{"compound": "SiO2(101) (α-cristobalite) with a trimethylsilyl (TMS) coverage of 2.4 nm⁻², bound through O, and an OH coverage of 2.4 nm⁻²", "system": "etch step (*O)Si(CH3)3 + HF(g) + HF(g) → *OH + HF(g) + SiF(CH3)3(g) (HF breaking the last Si-O back bond, with a second HF as the proton's relay), surface area of 1.63 nm² per cell", "method": "HSE06-D3(BJ)//r2SCAN+rVV10", "remark": "not checked against measurements", "co-adsorption energy of both molecules before reaction (negative if bound) [eV]": -1.22, "reaction energy (from the separated reactants to the separated products) [eV]": -0.31, "reaction energy (from the separated reactants to the adsorbed products, before desorption) [eV]": -1.13, "desorption energy of both gaseous products [eV]": 0.82}
{"compound": "the gas-phase dissociative electron attachment e⁻ + IrH3 → IrH2 + H⁻", "method": "r2SCAN-D4//ωB97X-D3(BJ)", "remark": "not checked against measurements", "thermochemical threshold energy at 0 K [eV]": 2.52}
{"compound": "gas-phase dissociation SO2I2⁺ (in loosely held pieces) → SOI2⁺ (rearranged) + O", "method": "ωB97M-V//ωB97X-D3(BJ)", "remark": "not checked against measurements", "dissociation energy at 0 K [eV]": 5.38}
{"compound": "rutile TiO2", "system": "(111) film clamped to the lattice of RhO2, space group C2/m, the ideal rutile cell's axes a ≤ b, single domain at 0 K and fixed strain", "method": "r2SCAN+rVV10 with PBEsol's Born charges and ε∞", "remark": "this method missed its lab check; its symmetry isn't settled; undoped rutile TiO2 comes out much too soft", "permittivity between fields of ±1 MV/cm (normal to the film)": 332, "polarization induced by 1 MV/cm (normal to the film) [μC/cm²]": 29.33, "energy density stored at 1 MV/cm (normal to the film) [J/cm³]": 14.78}
{"compound": "gas-phase oxidative addition Ru(acac)2(CO) + HCl → RuH(acac)2Cl(CO)", "system": "acac: acetylacetonate", "method": "transition-state theory with Eckart tunneling on ωB97M-V//ωB97X-D3(BJ)", "remark": "this method missed its lab check on rates; may be far slower at low pressure", "log10 of the reaction probability per collision (100 °C, high-pressure limit)": -12.2, "log10 of the reaction probability per collision (200 °C, high-pressure limit)": -10.5, "log10 of the reaction probability per collision (300 °C, high-pressure limit)": -9.4, "log10 of the reaction probability per collision (400 °C, high-pressure limit)": -8.6}
{"compound": "Cu2O(100) slab with 5.6 bridge-bonded OH per nm² (native Cu oxide model)", "system": "tetrakis(dimethylamido)titanium adsorbed, 1.43 nm² periodic slab, gas held at 10 Pa", "method": "transition-state theory on HSE06-D3(BJ)//r2SCAN+rVV10", "remark": "not checked against measurements", "log10 of the equilibrium fractional coverage by the intact molecule, ignoring reactions (250 °C)": -3.5}
{"compound": "Cl on O's site in amorphous Ga2O3", "method": "r2SCAN", "remark": "a learned potential made the glass; not checked against measurements", "standard deviation over sites of the reaction energy of filling the O vacancy (from ½Cl2, charge 0 when empty and +1 when filled, Fermi level at the conduction band minimum) [eV]": 0.64, "standard deviation over sites of the reaction energy of filling the O vacancy (from ½Cl2, charge +2 when empty and +1 when filled, Fermi level at the conduction band minimum) [eV]": 0.96}
{"compound": "gaseous SnH3(iBu)", "method": "PBE0-D3(BJ)", "dipole moment [D]": 1.04, "HOMO energy [eV]": -7.80, "theoretical HOMO-LUMO gap [eV]": 7.54, "zero-point energy [kJ/mol]": 371.3, "standard entropy at 298 K [J/(mol K)]": 384, "harmonic wavenumber of the strongest infrared band [cm-1]": 1923}
{"compound": "[Hf(H2O)8]⁴⁺ ion in water", "system": "CN = 8, square antiprismatic, total spin 0", "method": "B3LYP-D4/C-PCM with no outer waters", "shortest bond length from Hf to water [Å]": 2.205, "longest bond length from Hf to water [Å]": 2.238}
{"compound": "gaseous SnMe3F", "system": "name: fluorotrimethyltin", "method": "binary-encounter-Bethe (BEB) theory on Hartree-Fock orbitals with an ωB97M-V threshold", "remark": "not checked against measurements", "total electron-impact ionization cross section at 100 eV [Å²]": 12.8, "total electron-impact ionization cross section at 200 eV [Å²]": 10.3, "total electron-impact ionization cross section at 500 eV [Å²]": 6.06, "total electron-impact ionization cross section at 1000 eV [Å²]": 3.68}
{"compound": "bare Mo(110)", "system": "MoCl5 adsorbed on a full inhibitor layer of trimethoxy(phenyl)silane (bound by SiPh(OMe)3 → SiC9H13O3* + ½ H2; 1.3 per nm²), 1.54 nm² cell, gas at 10 Pa", "method": "transition-state theory on optB88-vdW//r2SCAN+rVV10", "remark": "not checked against measurements; with estimated vibrations", "log10 of the equilibrium fractional coverage by the intact molecule, ignoring reactions (400 °C)": 0.0}
{"compound": "gas-phase [SiCl(CH3)3···Si(OH)(CH3)(OSiH3)2]‡ transition state en route to Si(CH3)(OSiH3)2(OSi(CH3)3) + HCl", "system": "singlet path; second reactant: a molecular model of a silanol beside a methyl; surface modeled: a low-k organosilicate", "method": "ωB97X-D3(BJ)", "H-Cl distance (forming bond) [Å]": 1.98, "H-Cl Mayer bond order (forming bond)": 0.17}
{"compound": "zinc monoxide (ZnO)", "system": "H_{i}, defect charge +1, concentration 1e20 cm⁻³, carrier-phonon scattering not included", "method": "PBEsol (partly with r2SCAN force constants) + T-matrix and Boltzmann transport", "remark": "the same calculation in r2SCAN missed its lab check on dopants that give free carriers; the defect's scattering is probably a little low; the longest shear waves are probably too slow; rough, as an atom is too loosely held to be harmonic", "mean phonon-defect scattering rate (0.5 THz) [ns⁻¹]": 0.26, "mean phonon-defect scattering rate (1 THz) [ns⁻¹]": 7.0}
{"compound": "gaseous (tert-butylimido)tris(diethylamido)tantalum (Ta(NtBu)(NEt2)3)", "system": "N atom (bonded to 2 C and Ta; one of 3 alike), isolated molecule", "method": "HSE06 ΔSCF on r2SCAN+rVV10 geometries", "remark": "its lab check passed, but lacked some of these elements", "core-level N 1s binding energy (from the vacuum level, calibrated to one measured line) [eV]": 402.84, "core-level N 1s binding-energy shift (relative to N bonded to 3 H in gaseous NH3) [eV]": -2.68}
{"compound": "elemental tantalum (Ta)", "space_group": "Im-3m", "system": "randomly distributed substitutional P on Ta sites, 6.0 for every 100 atomic sites of the perfect crystal", "method": "PBEsol", "shortest distance from P to the nearest P [Å]": 3.21, "shortest distance from P to the nearest Ta [Å]": 2.43, "shortest distance from Ta to the nearest Ta [Å]": 2.64}
{"compound": "molybdenum monophosphide (MoP)", "space_group": "P-6m2", "system": "isolated 3.02 nm thick (0001) slab, 19 atomic planes thick, phosphorus outermost on each side", "method": "r2SCAN", "relaxed interlayer spacing (layers 1 and 2 from the top) [Å]": 1.555, "relaxed interlayer spacing (layers 2 and 3 from the top) [Å]": 1.629, "relaxed interlayer spacing (layers 3 and 4 from the top) [Å]": 1.575}